Calculated properties

Mo6PtGa [Pm-3]
functional: optB88-vdW
density of electronic states g(E) within roughly 0.4 eV on either side of the Fermi level: 0.724 states/eV per atom

dilead molybdate (Pb2MoO5) [C2/m], point defect F_O (site 3 of 4), substituted fraction x = 1/20
functional: PBEsol+DMFT
largest paramagnetic-state d-shell local moment at long times: 0.824 μ_B
largest instantaneous d-shell magnetic moment: 1.640 μ_B

ZrCoPt2 [I4/mmm], (100)-oriented surface, 7.8 Å thick film
functional: PBEsol
surface formation energy: 2.54 J m⁻²

AcHBrI [R3m], Se substituting for Br, 1 in 7
functional: PET-OMat-S+D3(BJ) (machine-learned potential)
substitution energy E_sub: 1.73 eV

SrMnSi [P4/nmm]
functional: PBEsol
second-order elastic constant C13: 18.73 GPa
second-order elastic constant C33: 34.44 GPa
second-order elastic constant C44: 19.02 GPa
largest on-site spin moment: 2.072 μ_B
polycrystalline Poisson's ratio ν (Hill average): 0.208
longitudinal sound velocity v_l (polycrystalline): 4.037 km s⁻¹

La3IrNi2Sn3 [P31m], neutral point defect Ir_La, 27-atom supercell, referenced to the pure elements
functional: r2SCAN
formation energy E_f: 3.46 eV

Cd5HgTe6 [C2], (100)-oriented surface, 20.7 Å thick film
functional: HSE06
computed E_gap: 1.56 eV

famatinite Cu3SbS4 [I-42m], Ta substituting for Cu (site 1 of 2), 1 in 12
functional: r2SCAN
substitution energy E_sub: -0.63 eV

Rb2Na2Mg3CdBi4 [Fmm2]
functional: LDA
remark: doubtful: it includes the strain energy of another functional's geometry
mixing energy relative to RbNaMg2Bi2 and RbNaCd2Bi2 in the P4mm structure: -4.693 meV per atom

YPtAg [Cmcm]
functional: MACE-MPA-0 (machine-learned potential)
Voigt–Reuss–Hill shear modulus: 30.71 GPa
Young's modulus (Voigt–Reuss–Hill average): 82.59 GPa
polycrystalline Poisson's ratio ν (Hill average): 0.344
longitudinal sound velocity v_l (polycrystalline): 3.536 km s⁻¹
transverse sound velocity v_t of the polycrystalline aggregate: 1.722 km s⁻¹
Debye temperature from elastic constants: 209.0 K

Ti4Ta3NbC8 [P-1], point defect B_C (site 4 of 4), substituted fraction x = 1/16
functional: HSE06
density of electronic states g(E) within roughly 0.4 eV on either side of the Fermi level: 0.238 states/eV per atom

Y2AgNi3Ge4 [C222], point defect Si_Ge (site 2 of 3), substituted fraction x = 1/12
functional: HSEsol
density of electronic states g(E) within roughly 0.4 eV on either side of the Fermi level: 0.327 states/eV per atom

ordered Sc0.625Al0.375N [P-4], neutral point defect V_N (next to 2 Al and 2 Sc), supercell size: 32 atoms
functional: HSE06
computed maximum gap around the Fermi energy: 1.168 eV
computed E_gap (HOMO-LUMO): 0.550 eV
total magnetic moment per cell: 1 μ_B
largest on-site spin moment: 0.083 μ_B

TaNb2MoCo8 [P3m1], point defect Rh_Co (site 2 of 4), substituted fraction x = 1/24
functional: BEEF-vdW
remark: doubtful: it includes the strain energy of another functional's geometry
substitution energy E_sub: 0.00 eV

ZrW2Te6 [P-31m]
functional: HSE06
computed E_gap: 0.00 eV

alpha-strontium metasilicate [C2/c], point defect Nb_Si (site 2 of 2), substituted fraction x = 1/6
functional: r2SCAN+rVV10
total magnetic moment per cell: 1 μ_B
largest on-site spin moment: 0.432 μ_B